r2SCAN+rVV10 predicts that the molybdenum tungsten sulfide MoW$_{3}$S$_{8}$ (Imm2) (ε$_{biax}$ = -2% in the (010) plane) has a hole conductivity effective mass (directional harmonic mean) of 0.786 m₀, a strain energy of 14.60 meV atom⁻¹ and a ⟨σ$_{∥}$⟩ (tension positive) of -6.591 GPa. vdW-DF-cx predicts that tetragonal BaTiO$_{3}$ (remark: doubtful) has a hole conductivity effective mass (directional harmonic mean) of 1.157 m₀. r2SCAN predicts that the potassium lutetium sulfide KLuS$_{2}$ (R$\bar{3}$m) (under an applied pressure of 2 GPa) has a hole conductivity effective mass (directional harmonic mean) of 0.516 m₀. TPSS predicts that MgSiAs$_{2}$O$_{8}$ (Amm2) (remark: doubtful) has a hole conductivity effective mass (directional harmonic mean) of 2.921 m₀.